| crystal | symmetry | theory | refractive index at 589 nm (along a) | refractive index at 589 nm (along b) | refractive index at 589 nm (along c) |
|---|---|---|---|---|---|
| Rb2NaAgBr4 | Imma | r2SCAN+rVV10 shifted to the HSE06 gap | 1.77 | 1.79 | 1.78 |